Calculated properties

At the PBEsol level, Hf1 O8 Si1 Ti2 (#47) shows a cell volume per atom of 10.4 Å³ per atom.
According to r²SCAN, Al11 Ga1 (#38) (remark: doubtful: it includes the strain energy of another functional's geometry) has a formation energy per atom of 0.03 eV/atom.
According to PBEsol, Cd1 Ir1 Th1 (#189) has a formation energy per atom of -0.57 eV/atom.
At the B3LYP level, In2AlAs3 (P3m1) shows a calculated band gap Eg of 1.30 eV.
According to PBE+D3(BJ), As1 Cd1 I1 Zn1 (#156) (remark: doubtful: the gap is so narrow that the bands may be inverted) has a harmonic average of the effective mass of holes over crystal directions of 0.090 mₑ.
According to PBEsol, Co5 Mn2 Ni1 (#123) (remark: doubtful) has a DOS within ~0.2 eV of EF of 1.375 states/eV per atom, a spin polarization around the Fermi energy of -26.26 % and a maximum site-projected spin moment of 1.596 μ_B.
At the GW (G0W0@PBE) level, Ga1 O3 Sc1 (#161) (-1% uniaxial strain along [0001]) shows a calculated minimum vertical band gap of 5.655 eV.
At the SevenNet-0+D3(BJ) (machine-learned potential) level, Al2 Ga1 P3 (#156) shows a cell volume per atom of 20.2 Å³ per atom.
At the PBE0 level, Pb3 Se4 Sn1 (#65) (+1.5% biaxial strain in the (001) plane) shows a calculated band gap Eg of 0.00 eV.
At the PBEsol level, Al1 N3 Y2 (#139) shows a bulk elastic modulus of 166 GPa.
At the PBE level, 3C-carborundum (-1.5% uniaxial strain along [110]) shows a static dielectric constant κ of 10.3. In the lab, unstrained SiC (3C, F-43m) shows a static permittivity of 10.
According to PBE, Co2 Mo2 Si3 Ti1 (#63) (at 6 GPa) has a DOS within ~0.4 eV of EF of 0.501 states/eV per atom.